We ran DFT (PBE) on Na2S (P63/mmc) and found that its unit-cell edge length a is 4.661 Å, its c-axis length is 6.626 Å, its calculated density is 2.079 g/cm^3, its mean nearest-neighbour distance is 2.848 Å, its shortest S–neighbor distance in the first coordination shell is 2.691 Å and its longest S–X distance (X = first-shell neighbor) is 2.691 Å. Measurements on Na2S (cubic, Fm-3m) find a density of 1.856 g/cm³ (287 K).

When CuZrWO$_6$ (P4$_2$nm) is calculated with DFT (PBEsol), the V/N is 11.5 Å^3/atom.

We ran r2SCAN meta-GGA on Nb$_2$TiVO$_8$ (Cm) (-0.8% biaxial strain in the (001) plane) and found that its net magnetization is 0.17 μB/atom.

We ran r2SCAN meta-GGA on RuNbN$_2$ (Pmm2) and found that its density of states within about 0.2 eV of the Fermi energy is 0.472 states/eV per atom and its mean magnitude of the group velocity on the Fermi surface is 3.650 10⁵ m/s.

We ran WC on Cd$_2$Sn$_2$SeTe$_3$ (P4/mmm) and found that its density of states within about 0.2 eV of the Fermi energy is 0.205 states/eV per atom.

When a sheet of TlI is calculated with DFT-LDA, the computed smallest valence-to-conduction band gap at the same k-point is 2.443 eV.

We ran DFT (PBEsol) on KBC$_7$ (Amm2) and found that its calculated density is 1.896 g/cm^3, its mean nearest-neighbour distance is 1.615 Å, its unit-cell edge length a is 5.304 Å, its lattice parameter b is 5.052 Å, its c-axis length is 8.756 Å and its avg. NN distance at the K site (12 neighbors) is 3.034 Å.

When AuBiSe$_2$ (P3m1) (at 4 GPa) is calculated with DFT (PBE), the V/N is 27.8 Å^3/atom.

We ran AM05 on Zn$_2$Mn$_2$N (Cmmm) (remark: doubtful: it includes the strain energy of another functional's geometry) and found that its formation energy per atom is 0.31 eV atom⁻¹.

We ran rev-vdW-DF2 on W$_2$MoSi$_6$ (C2/m) and found that its density of states within about 0.2 eV of the Fermi energy is 0.084 states/eV per atom.

We ran PET-OMat-S (machine-learned potential) on W2Ir3Co3 (Amm2) (remark: without LO-TO splitting) and found that its highest Γ-point phonon frequency is 246 cm⁻¹.

When MgCd2S3 (P63mc) (+1% biaxial strain in the (10-10) plane) is calculated with HSE06@PBE, the computed band gap is 2.41 eV.

We ran DFT-LDA on GeBr4 (P-43m) (+4.5% biaxial strain in the (001) plane) and found that its elastic strain energy is 4.708 meV atom⁻¹ and its mean in-plane stress σ$_∥$ (positive = tensile) is 0.467 GPa.

We ran revTPSS on CsCu$_2$Cl$_3$ (Cmcm) and found that its m$_e$* is 0.42 m0.

When a sheet of CrSSe is calculated with DFT (PBE), the net magnetization is 0.71 μB/atom.

We ran DFT (PBEsol) on SnGeSi$_4$O$_{12}$ (C2) (-2.4% biaxial strain in the (001) plane, other dimensions held) (remark: doubtful) and found that its hole effective mass m$_h$* harmonically averaged over directions is 4.015 m0.

We ran rev-vdW-DF2 on TiMoTe$_4$ (P$\bar{6}$m2) (+1% uniaxial strain along [1-100]) and found that its unit-cell edge length a is 3.647 Å, its c-axis length is 13.74 Å, its calculated density is 6.910 g/cm^3, its mean nearest-neighbour distance is 2.757 Å, its shortest Ti–neighbor distance in the first coordination shell is 2.767 Å and its longest Ti–X distance (X = first-shell neighbor) is 2.768 Å.

We ran PET-MAD-S 1.6 (machine-learned potential) on Ga$_2$Al$_2$SbAs$_3$ (R3m) and found that its bulk modulus B is 63 GPa.

When YInAlN$_3$ (P2$_1$) (+3.6% shear strain between [100] and [010]) is calculated with MACE-MPA-0 (machine-learned potential), the elastic strain energy is 3.630 meV atom⁻¹ and the shearing stress (τ) is 2.212 GPa.

When Ga$_6$PAs$_3$Sb$_2$ (P3m1) (on the lattice of In6PAs3Sb2) is calculated with DFT (PBEsol), the density of states within about 0.4 eV of the Fermi energy is 0.472 states/eV per atom.

When a sheet of GeS2 is calculated with HSE06 hybrid DFT, the E$_{vac}$ − E$_{CBM}$ is 3.90 eV.

We ran PBE+U on Mn2FeMoO6 (#1) and found that its unit-cell edge length a is 5.280 Å, its lattice parameter b is 5.310 Å and its c-axis length is 5.582 Å.

We ran PET-OMat-S (machine-learned potential) on Co$_3$Ni$_4$Ge$_4$ (P3m1) (-0.5% biaxial strain in the (11-20) plane) and found that its V/N is 12.3 Å^3/atom.

When NbW2MoS5Te3 (Pm) (-3% biaxial strain in the (001) plane) is calculated with rev-vdW-DF2, the density of states within about 0.4 eV of the Fermi energy is 0.356 states/eV per atom, the elastic strain energy is 22.94 meV atom⁻¹ and the mean in-plane stress σ$_∥$ (positive = tensile) is -6.279 GPa.

When Na2Zn2CSe (P4mm) is calculated with PET-OMat-S (machine-learned potential), the V/N is 18.3 Å^3/atom.

We ran MACE-MPA-0 (machine-learned potential) on Sr$_2$TiPbO$_6$ (Fm$\bar{3}$m) and found that its V/N is 13.9 Å^3/atom.

When Mo$_4$S$_3$Te$_5$ (Pm) (+1.5% biaxial strain in the (001) plane) is calculated with PET-OMAD-S+D3(BJ) (machine-learned potential), the elastic strain energy is 5.683 meV atom⁻¹ and the mean in-plane stress σ$_∥$ (positive = tensile) is 2.848 GPa.

We ran DFT (PBE) on Pt$_2$GeSi (Pmn2$_1$) and found that its V/N is 16.1 Å^3/atom.

When ZrTiSe4 (P-3m1) (on the lattice of ZrTiS4) is calculated with LAK, the computed band gap is 0.00 eV.

When CoNi$_2$Cu$_2$ (R3m) is calculated with EAM (force field), the V/N is 11.3 Å^3/atom.

We ran PBE0 on LiCuCl$_2$ (P3m1) and found that its computed smallest valence-to-conduction band gap at the same k-point is 3.351 eV.

When YGa$_2$AlN$_4$ (P2/m) is calculated with DFT-LDA (remark: doubtful), the hole effective mass m$_h$* harmonically averaged over directions is 0.606 m0.